Calculations on the etch step (*Si)3Si• + CH2F2(g) → (*Si)3SiF + CH2F(g) (the dangling bond taking F from CH2F2) on H-covered Si(111) with one adatom bound to each topmost Si (1.15 nm² slab model) with r2SCAN+rVV10 yield an equilibrium length of the product's new Si-F bond of 1.62 Å.
With r2SCAN+rVV10, we obtain for the etch step (*O)3Si(OH) + FNO(g) → (*O)3SiF + OH(NO)(g) (FNO replacing OH) on amorphous SiO₂ (4.1 OH/nm²) (starting geometry around one Si atom: Si-O bonds of 1.59, 1.61, 1.64 and 1.65 Å, in a cell of 1.45 nm²) (remark: one patch of a glass that a learned potential made; one site of one small amorphous model; the surface is metastable, as it has a lower form) a d_Si-F (new bond, product) of 1.58 Å.